Computed values

When iron on the silicon site in O₂Si [I4̄2d] (Fe doping level: 6.25%) is calculated with HSE06, the calculated gap between filled and empty levels is 2.359 eV, the net spin moment of the cell is 4 μB and the largest spin moment on one atom is 3.222 μB. We ran M05-2X on CsF₆Re [R3̄] and found that its calculated gap between filled and empty levels is 6.045 eV and its largest spin moment on one atom is 2.055 μB. We ran HSE06 on germanium on the indium site in Cu₄InY [F4̄3m] (1 in every 8 substituted) and found that its calculated gap between filled and empty levels is 0.000 eV. We ran HSE06 on neodymium on the lanthanum site in rhombohedral GaLaO₃ (1 in every 6 substituted) and found that its calculated gap between filled and empty levels is 5.264 eV, its net spin moment of the cell is 3 μB and its largest spin moment on one atom is 2.903 μB. When tungsten on the bismuth site (site 2 of 2) in monoclinic BaBiO₃ [C2/m] (1 in every 6 substituted) is calculated with HSE06 (remark: doubtful: a missing or small moment may come from starting with too little spin, or none), the calculated gap between filled and empty levels is 0.000 eV. We ran HSE06 on zirconium on the aluminum site in inverse Heusler AlCoMn₂ [F4̄3m] (1 in every 8 substituted) (remark: doubtful: the moment doesn't fit the electron count, so bands are partly filled on this k-mesh) and found that its calculated gap between filled and empty levels is 0.000 eV, its net spin moment of the cell is 16.25 μB and its largest spin moment on one atom is 3.781 μB. We ran HSE06 on the neutral hydrogen interstitial in C₂K₂MgO₆ [R3̄m] (33-atom simulation cell) and found that its calculated gap between filled and empty levels is 2.991 eV and its net spin moment of the cell is 1 μB. When antimony on the germanium site (site 2 of 5) in Ge₅Si₆Sn₅ [Cm] (Sb doping level: 10%) is calculated with HSE06, the calculated gap between filled and empty levels is 0.000 eV. When phosphorus on the silicon site (site 1 of 9) in Ge₆Si₉Sn [Pm] (1 in every 18 substituted) is calculated with HSE06, the calculated gap between filled and empty levels is 0.000 eV. When a neutral In vacancy (next to 4 P) in In4NP3 [Amm2] (32-atom cell) is calculated with r²SCAN+rVV10 (remark: doubtful: the moment doesn't fit the electron count, so bands are partly filled on this k-mesh), the calculated gap between filled and empty levels is 0.000 eV. We ran HSE06 on FeMg₄Se₈Te₈Zn₁₁ [P3m1] and found that its calculated gap between filled and empty levels is 1.598 eV and its largest spin moment on one atom is 3.518 μB. We ran HSE06 on a neutral gallium-on-antimony antisite defect in Ga₂In₃P₄Sb [P1] (40-atom simulation cell) (remark: doubtful) and found that its calculated gap between filled and empty levels is 0.362 eV. We ran LDA on Ge₁₁Si [P1] and found that its calculated gap between filled and empty levels is 0.092 eV. When erbium on the molybdenum site in scheelite-type CaMoO₄ (1 in every 8 substituted) is calculated with HSE06, the calculated gap between filled and empty levels is 0.000 eV, the net spin moment of the cell is 6 μB and the largest spin moment on one atom is 3.360 μB. We ran LDA on Pb7S3Se4 [C2/m] and found that its calculated gap between filled and empty levels is 0.000 eV. When a neutral Ga vacancy (2-fold site) in CrGa3 [P42/mnm] (32-atom cell) is calculated with r²SCAN+rVV10 (remark: doubtful), the calculated gap between filled and empty levels is 0.000 eV.